Simulation summary

Calculations on the (10-11) surface of NaAgIn2Se4 (space group R3m) with r²SCAN+rVV10 yield a surface energy γ of 0.48 J m-2. With r²SCAN, we obtain for the (201) Co2Fe6Mn surface (space group C2/m, monoclinic) a surface energy γ of 2.55 J m-2. Calculations on the (10-14) Bi2F4Te surface (space group R-3m, rhombohedral) with r²SCAN yield a surface energy γ of 0.24 J m-2. Calculations on the (11-20) surface of Tl2Mg2O5 (space group P63/mmc) with r²SCAN (remark: perhaps lowered by a distortion) yield a surface energy γ of 0.71 J m-2.